Calculated properties

## monoclinic Li<sub>2</sub>Mn(SO<sub>4</sub>)<sub>2</sub>·2H<sub>2</sub>O in P2<sub>1</sub>/c
r2SCAN+U+rVV10 shifted to the HSE06 gap results
n (λ = 589 nm, E at 37° to c): 1.58
b-axis refractive index at 589 nm: 1.58
index of refraction at 589 nm along a principal axis tilted 45° from a: 1.60

## monoclinic Cs<sub>3</sub>U<sub>2</sub>Ge<sub>2</sub>O<sub>11</sub> in P2<sub>1</sub>/c
r2SCAN+U results
VBM offset between the two spin channels: 1.13 eV
conduction band edge splitting ΔE<sub>c</sub> between spin channels: 0.01 eV

## orthorhombic Ba<sub>2</sub>Au<sub>3</sub>Ge in Pmm2
r²SCAN results
V<sub>zz</sub> at the Ge nucleus: 3.96 ×10²¹ V/m²
η<sub>Q</sub>(Ge): 0.90
absolute value of eQV_zz/h at the germanium nucleus: 18.8 MHz
highest Ge NQR frequency: 2.92 MHz

## monoclinic Sr<sub>3</sub>GaGe<sub>3</sub> in C2/m
r²SCAN results
shortest Ga–Ge bond length: 2.58 Å
nearest-neighbour Ge–Ge distance: 2.62 Å
shortest Sr–Ge bond length: 3.04 Å
shortest Sr–Ga bond length: 3.28 Å